DFT results

| crystal | symmetry | system | functional | single-atom (Einstein) wavenumber (stiffest axis, with all other atoms held) [cm-1] | single-atom (Einstein) wavenumber (middle axis, with all other atoms held) [cm-1] | single-atom (Einstein) wavenumber (softest axis, with all other atoms held) [cm-1] |
|---|---|---|---|---|---|---|
| wurtzite AlN | P63mc | Li on Al's site next to interstitial H, charge -1, C3v symmetry, atom: the defect's H, with 1 N and 1 Li as neighbours | r²SCAN | 3477 | 654 | 649 |
| 4H-SiC | - | O_i–P_Si pair, 4H polytype, charge -1, Cs symmetry, atom: the defect's O, with 1 P and 3 Si as neighbours | r²SCAN | 655 | 618 | 610 |